| crystal | space group | method | static permittivity | experiment |
|---|---|---|---|---|
| Si3H3OBr7·H2O | P1 | r2SCAN+D4 | 4 | - |
| Be$_3$OF$_4$ | #38 | DFT-r2SCAN | 4 | - |
| GdLuO$_3$ | #161 | DFT-PBEsol | 17 | - |
| RhTeCl | #194 | r2SCAN+rVV10 | 12 | - |
| AgCN | #160 | DFT-r2SCAN | 5 | static permittivity = 5.6 (293 K) |
| AuI$_2$Br | #2 | r2SCAN+rVV10 | 16 | - |
| MgIn$_2$Se$_4$ | #121 | r2SCAN+rVV10 | 9 | - |
| Sr$_2$LuTaO$_6$ | #14 | DFT-r2SCAN | 27 | - |
| Ac$_2$MgSiO$_6$ | #225 | DFT-r2SCAN | 22 | - |
| delafossite CuCoO$_2$ | - | r2SCAN+U | 11 | - |